Calculated properties

crystal  symmetry  case  functional  remark  result  measured
Cd₂SeTe  P-4m2  -  PBE  -  ΔHf -0.5 eV/atom  -
CoAuSn8  C222  -  r²SCAN  -  N(E) within ~0.2 eV of EF 0.357 states/eV per atom  -
TlI-type SnS  -  -  mBJ  -  hole eff. mass (directional harmonic avg.) 0.149 m₀  SnS (orthorhombic, Pnma): hole mass 0.95 m_e (density-of-states)
ScGaN2  R-3m  -0.5% biaxial strain in the (10-10) plane  r²SCAN  -  E_strain 0.777 meV atom⁻¹; avg. in-plane stress (+ = tension) -2.209 GPa  -
KNaCr₂F₈  Immm  -  PBEsol  -  maximum atom-resolved spin moment 2.303 μB  -
tetragonal PbTiO₃  -  -  HSE06  -  calculated minimum vertical band gap 3.450 eV  -
Ni₂ReSn  Fm-3m  -  SevenNet-l3i5 (machine-learned potential)  without LO-TO splitting  highest Γ-point phonon frequency 178 cm-1  -
MgZn₂O₃  P3m1  -  PBEsol  -  hole eff. mass (directional harmonic avg.) 0.729 m₀  -
Hf₂TiC₃  P2/m  ε_biax = -3.6% in the (001) plane, all other strains zero  PET-OMat-S (machine-learned potential)  -  E_strain 59.04 meV atom⁻¹; avg. in-plane stress (+ = tension) -24.32 GPa  -
BaSrHf2O6  P4/mmm  +0.8% biaxial strain in the (110) plane  PBEsol  -  a 5.834 angstrom; c-axis length 4.157 angstrom; mass per unit volume 7.957 g cm⁻³; nearest-neighbor distance averaged over all atoms 2.213 angstrom; smallest first-neighbour distance of oxygen 2.054 angstrom; distance from oxygen to the furthest atom in its first coordination sphere 2.092 angstrom  -
spinel MnRh₂O₄  -  -  PBEsol  -  maximum atom-resolved spin moment 4.161 μB  -
AlB₇P₈  Fmm2  -  r²SCAN+D3(BJ)  -  electron band mass 0.30 m₀  -
Sc₂InAlO₆  R3  R3-type order, 100% pairs of dissimilar atoms  SevenNet-l3i5 (machine-learned potential)  -  mean atomic volume 11 Å³/atom  -
TaAl  Cmmm  -  PET-OMAD-S (machine-learned potential)  doubtful: it relaxed to a cell whose proportions differ from the given one's by over 8%; without LO-TO splitting  highest Γ-point phonon frequency 310 cm-1  -
In2GeSiO7  Cm  -  PBEsol  -  electron band mass 0.29 m₀  -
Li₂AuSn  F-43m  -  PBE+D3(BJ)  -  lowest optical phonon frequency at Γ (imaginary shown as negative) 122.8 cm-1  -